{"compound": "Sm3ReO8", "space_group": "No. 14", "method": "r²SCAN shifted to the HSE06 gap", "refractive index extrapolated to infinite wavelength": 2.33, "ion-clamped dielectric constant": 5.42, "index of refraction at 589 nm": 2.46, "long-wavelength birefringence": 0.045, "Δn(589 nm)": 0.055, "Abbe number": 11}
{"compound": "Cd3SiO5", "space_group": "P4/nmm", "method": "r²SCAN", "mh (∥ ab) [m_0]": 1.4, "hole effective mass along c [m_0]": 3.0}
{"compound": "ScNi5", "space_group": "No. 191", "method": "r²SCAN", "imaginary part of the dielectric constant due to interband transitions at 0.5 eV": 94, "imaginary part of the dielectric constant due to interband transitions at 0.75 eV": 62, "imaginary part of the dielectric constant due to interband transitions at 1 eV": 43, "imaginary part of the dielectric constant due to interband transitions at 1.25 eV": 34, "imaginary part of the dielectric constant due to interband transitions at 1.5 eV": 27, "imaginary part of the dielectric constant due to interband transitions at 2 eV": 23}
{"compound": "Ti6CO2N3", "space_group": "No. 12", "method": "r²SCAN", "44 component of the elastic stiffness tensor in Voigt notation [GPa]": 187, "55 component of the elastic stiffness tensor in Voigt notation [GPa]": 178, "66 component of the elastic stiffness tensor in Voigt notation [GPa]": 152, "15 component of the elastic stiffness tensor in Voigt notation [GPa]": -21.8, "25 component of the elastic stiffness tensor in Voigt notation [GPa]": 22.0, "35 component of the elastic stiffness tensor in Voigt notation [GPa]": 0.1}
{"compound": "Dy3FeGaSe7", "space_group": "No. 173", "method": "r²SCAN", "nearest-neighbour bond length d(Ga–Se) [Å]": 2.38, "nearest-neighbour bond length d(Fe–Se) [Å]": 2.61, "nearest-neighbour bond length d(Dy–Se) [Å]": 2.87}
{"compound": "BPI3Br3", "space_group": "Pnma", "method": "r²SCAN+rVV10", "B 2p PDOS per atom integrated over occupied states": 2.3, "P 3p PDOS per atom integrated over occupied states": 3.0, "I 5p PDOS per atom integrated over occupied states": 5.0, "DOS-weighted average of E − E_VBM over occupied I 5p states [eV]": -1.66, "Br 4p PDOS per atom integrated over occupied states": 5.2, "DOS-weighted average of E − E_VBM over occupied Br 4p states [eV]": -1.78}
{"compound": "AgInCr4S8", "space_group": "F-43m", "method": "r²SCAN + SOC", "μ_orb of Ag (spins ∥ a) [μ_B]": 0.005, "μ_orb of Cr (spins ∥ a) [μ_B]": -0.020}
{"compound": "SrMnCoP2", "space_group": "I-4m2", "method": "r²SCAN", "lightness (L*)": 69, "a* (CIELAB colour)": -2, "CIELAB yellow-blue coordinate b*": 6, "CIE 1976 a,b chroma": 7}